Calculated properties

rutile-type TiO2 with 1 Ta on the Ti sublattice and 1 N on the O sublattice per 8-formula-unit cell, minimum-energy configuration among those examined, no residual stress, sp. gr. Cm; PBEsol (remark: not checked against measurements); lowest zone-centre optical mode frequency (24-atom cell, LO–TO splitting neglected): 26 1/cm; highest zone-centre optical phonon frequency in the 24-atom cell without LO-TO splitting: 848 1/cm
amorphous Si3N4 with 4.3 NH2 and 4.3 NH per nm², reaction NH2* + Si(OH)(OtBu)3 → C12H27O4Si* + NH3 (Si(OH)(OtBu)3 = tris(tert-butoxy)(hydroxy)silane), 1.16 nm² cell; r2SCAN+rVV10 (remark: not checked against measurements; its edge-sharing tetrahedra may be unusually reactive; one patch of a glass that a learned potential made; the gaseous product is hardly bound there; the slab has a lower form); reaction energy with the products still adsorbed, referenced to the separated reactants: -1.53 eV
NH(ads) + O(ads) → OH(ads) + N(ads) on Si-terminated Mo3Si(110); rev-vdW-DF2 (remark: not checked against measurements); reaction energy with each species adsorbed separately: 0.72 eV
adsorbate-free monoclinic ZrO2(-111) surface, ordered monolayer of the carboxylic acid C11H5F17O2 (R-COOH → RCOO* + H*, R = 1H,1H,2H,2H-perfluorodecyl, H* on a surface anion), areal density 2.25 nm⁻², 1-molecule supercell; r2SCAN+rVV10 on rev-vdW-DF2 geometries (remark: this kind of calculation missed its lab check; such changes were mostly too negative); surface-dipole contribution to the work function change on coating (vacuum-level step, no band bending): 0.13 eV
adlayer of cod on Al-terminated θ-CuAl2(001), 1.46 nm² cell, cod: 1,5-cyclooctadiene; rev-vdW-DF2 (remark: not checked against measurements); average E_ads at 0.7 adsorbates/nm², negative for exothermic adsorption: -1.29 eV; average E_ads at 2.7 adsorbates/nm², negative for exothermic adsorption: -1.43 eV
gaseous YF, name: yttrium monofluoride; r2SCAN-D4//ωB97X-D3(BJ) (remark: not checked against measurements); vertical IP: 6.22 eV; EA_v: 0.68 eV
a-InGaZnO (In:Ga:Zn = 1:1:2), H atom (neighbours Zn at 1.67 Å (which has 4 O), Zn at 1.71 Å (4 O); nearest O at 2.35 and 2.45 Å) at interstitial H (charge 0; as H on metal; nearest metals Zn at 1.7 Å, Zn at 1.7 Å, Ga at 2.7 Å, Zn at 3.1 Å and In at 3.2 Å); HSE06 on r2SCAN geometries (remark: a learned potential made the glass; the structure isn't a minimum in HSE06; this form is never the stable one in HSE06); integrated s spin density within the atom's PAW sphere: 0.177 electrons
Al/Ir-terminated IrAl(110) with adsorbed cyclo-C(CH2CH3)CH2CH2CH2CH; rev-vdW-DF2; shortest adsorbate-to-substrate C–Ir bond distance: 2.24 Å; longest C–C bond in the adsorbed species: 1.53 Å